Calculations on AgRa2ReS4O2 (space group I4/mmm) with r2SCAN (remark: doubtful: the cell and its end members may not have kept one structure) yield an enthalpy of mixing ΔH_mix from the Fm-3m end members AgRa2ReO6 and AgRa2ReS6 of -16.69 meV atom⁻¹.